Calculated properties

crystal  system  functional  remark  result
amorphous multicomponent oxide with In, Ga and Zn cations in a mole ratio of 5:1:6  O atom (bonded to 2 In and 2 Zn; 3.75 Å from the defect) at an O vacancy (charge +2; the missing O was bonded to 2 In and 2 Zn; nearest metals Zn at 1.9 Å, In at 2.2 Å, In at 2.3 Å, Zn at 2.6 Å and Ga at 3.2 Å)  HSE06 on r2SCAN geometries  such values missed their lab check; a learned potential made the glass  C_Q (e²qQ/h) of ¹⁷O 2.42 MHz
isolated neutral I–Au atom pair  lowest electronic state identified  scalar-relativistic r2SCAN  -  E_HOMO at R = 0.9 Å -1.90 eV; E_HOMO at R = 1 Å -2.89 eV; E_HOMO at R = 1.1 Å -4.87 eV; E_HOMO at R = 1.2 Å -6.50 eV; E_HOMO at R = 1.3 Å -6.50 eV; E_HOMO at R = 1.4 Å -6.26 eV
elementary step CH3CHCHCH2* + * → CH2CHCHCH2* + H* on Mo(110)  -  rev-vdW-DF2  -  r(C···H) of the scissile bond in the transition structure 1.53 angstrom; absolute value of the transition-state imaginary frequency, frozen slab 967 cm-1; net Bader charge of the adsorbate at the transition state -1.03 e; ΔE_ZPE‡ for the forward reaction -0.13 eV
pristine W(110)  N atom (bonded to 2 C and Si, and to W of the surface) of intact adsorbed SiMe3(NMe2), surface coverage 0.88 nm⁻²  RPBE ΔSCF on r2SCAN+rVV10 geometries  not checked against measurements  N 1s binding energy plus the adsorbate-free surface's work function, minus the 1s binding energy of N bonded to 2 C and one Si in gas-phase Me3SiNMe2 0.61 eV